Computed values

compound	space group	system	method	result
InGa2AlSb4	P1	neutral antisite gallium on the aluminum sublattice, 32-atom supercell, referenced to the pure elements	PET-MAD-S 1.6 (machine-learned potential)	ΔEf 0.05 eV
half-Heusler NiMnSb	F-43m	lead incorporated on the antimony sublattice, 1-in-8 replacement	GGA-PBEsol	a-axis lattice constant 5.827 Å; ⟨d⟩ from the doped site to its 4 NNs 2.585 Å; per-atom volume change ΔV/V0 0.348 %
Hg4Te3Se	P-43m	-	PBE+D4	formation energy per atom -0.09 eV/atom
Ti3Zn3N	Fd-3m	neutral Ti vacancy, 28-atom cell, from the pure elements	PET-MAD-S 1.6 (machine-learned potential)	ΔEf 3.45 eV